Q: What does v2-sregTM give for Y2ZrIr3 [P4/mmm] (-2% biaxial strain in the (001) plane) (remark: doubtful)?
A: The average DOS within approximately ±0.2 eV of the Fermi level is 0.386 states/eV per atom.